First-principles data

Task: estimate the r2SCAN+rVV10 result for La4O4S3 in Amm2.
Answer: crystallographic density Dx 5.45 g/cm^3, energy above the convex hull of competing phases 3 meV/atom and energy of cohesion 6.60 eV/atom

Task: estimate the Boltzmann equation in PET-MAD, on a structure that the potential relaxed and DFT didn't result for LiLaCl4 in I41/a (temperature: 300).
Answer: average lattice thermal conductivity at 300 K from the Boltzmann transport equation with a machine-learned potential 1.36 W/mK, largest eigenvalue of the κl tensor at 300 K (MLIP + BTE) 1.50 W/mK, smallest principal value of the MLIP-based BTE lattice thermal conductivity tensor at 300 K 1.28 W/mK, anisotropy factor κ_lat(max)/κ_lat(min) at T = 300 K from the BTE with MLIP force constants 1.17, mean lattice contribution to the thermal conductivity at 300 K with all elements monoisotopic (Boltzmann equation, machine-learnt potential) 1.37 W/mK and avg. phonon linewidth/frequency (300 K, BTE, ML potential) 4.30 %

Task: estimate the r2SCAN meta-GGA result for Fe5Ge2 in C2/m.
Answer: bulk modulus B0 144 GPa

Q: What does AMSET (on HSE06's bands) give for Ga6Se7 in P2_1/m?
A: The photodiode electron mobility μn is 40.8 cm²/Vs and the hole mobility in the photodiode is 7.8 cm²/Vs.

Task: estimate the PBE0, of the electrons alone, at long wavelengths result for cesium tetrafluoroaurate(III) in Immm.
Answer: birefringence δ 0.149 and refractive index 1.510

Q: What does r2SCAN+rVV10 give for Nb4BaK3O12 in Im-3m?
A: The ΔEf is -2.94 eV/atom.

Task: estimate the r2SCAN meta-GGA result for delafossite AgLuO2.
Answer: G 34 GPa and elastic modulus (E) 92 GPa

Q: What does Meep, on r2SCAN give for InTi2C MAX phase?
A: The wire-grid PER at 365 nm is 30.5 dB and the wire-grid transmission for the passed polarisation at 365 nm is 65 %.

Q: What does r2SCAN meta-GGA give for Sc6O5 in C2/m?
A: The electrical resistivity due to phonon scattering at 300 K in the direction of highest conductivity, calculated with r²SCAN is 72.09 μΩ-cm.

Task: estimate the Meep, on r2SCAN+rVV10 result for Bi5Pd3Sr2 in Cmc2_1.
Answer: wire-grid PER at 193 nm 13.4 dB and wire-grid transmission for the passed polarisation at 193 nm 27 %

Task: estimate the r2SCAN+rVV10 result for Bi8Se3 in R-3m (remark: without scattering by electrons; metallic, and in good metals electrons carry most of the heat; the lattice part leaves out scattering by electrons, so may be too high).
Answer: isotopically pure average lattice thermal conductivity at 300 K (r2SCAN, BTE) 1.32 W/mK

Task: estimate the r2SCAN, with independent particles result for IrBa3 in P6_3/mcm.
Answer: thin-film extinction coefficient (k) at λ = 193 nm 1.07, thin-film refractive index (n) at λ = 193 nm 0.88 and thickness needed to block 193 nm light to OD 3 105 nm

Q: What does r2SCAN+U give for Mg2MnF6 in P42/mnm?
A: The ΔEf is -3.54 eV/atom.

Q: What does r2SCAN meta-GGA give for NiMnAs in P-62m?
A: The computed bandgap energy is 0.00 eV.

Q: What does r2SCAN meta-GGA give for the (11-26) surface of Fe4Zn in R-3m?
A: The E_vac − EF is 4.14 eV.

Task: estimate the HSE06 hybrid DFT result for TiSn4O10 in P42/mnm.
Answer: ΔEf -1.97 eV/atom

Task: estimate the HSE06+D3 result for silver tetrathioarsenate in Pmn2_1.
Answer: computed bandgap energy 1.73 eV

Q: What does r2SCAN meta-GGA give for CoMnB3 in Cmcm?
A: The highest magnetic moment on any atom is 2.61 μ_B, the volume magnetization μ0M is 0.00 T, the absolute value of the spin polarization at EF is 0.00 % and the FM stabilisation energy against the most favourable competing order is -95 meV per magnetic atom.

Q: What does G0W0@PBEsol give for AlFeRh2 in Fm-3m?
A: The G0W0/PBEsol hot-electron lifetime at 2 eV is 2.8 fs, the electron λ_inel (2 eV, G₀W₀ on PBEsol) is 3.0 nm, the electron λ_inel (5 eV, G₀W₀ on PBEsol) is 1.3 nm, the G0W0/PBEsol hot-hole lifetime at 2 eV is 6.2 fs, the hole λ_inel (2 eV, G₀W₀ on PBEsol) is 1.5 nm and the ratio of majority-spin to minority-spin electron inelastic mean free paths at 2 eV (G0W0 on PBEsol) is 5.4.

Q: What does a fit to the RPA's screening (on r2SCAN's bands) give for ordered Cd0.75Zn0.25S in I-42m?
A: The range-separation parameter of the model dielectric function is 1.24 Å⁻¹.

Q: What does r2SCAN meta-GGA give for SnTi3O8 in Cmmm?
A: The cell volume per atom is 10.8 Å³/atom.

Task: estimate the rev-vdW-DF2 result for Mg2Al2Se4S in P3m1.
Answer: magnetization M 0.00 μB/atom

Q: What does r2SCAN meta-GGA give for CoTbC in P4_2/mmc?
A: The ΔEf is -0.38 eV/atom.

Task: estimate the r2SCAN meta-GGA result for Pt4YCa3 in Pm.
Answer: electrical resistivity due to phonon scattering at 300 K in the direction of highest conductivity, calculated with r²SCAN 9.09 μΩ-cm, ratio of the largest to the smallest principal resistivity calculated with r2SCAN 2.04, phonon-limited resistivity at 77 K from the Ziman formula (r2SCAN) 2.37 μΩ-cm, phonon-limited temperature coefficient of resistivity α (r2SCAN, 300 K) 0.348 % per K, Drude relaxation time at 300 K (r2SCAN) 31.1 fs and r2SCAN plasma frequency 3.64 eV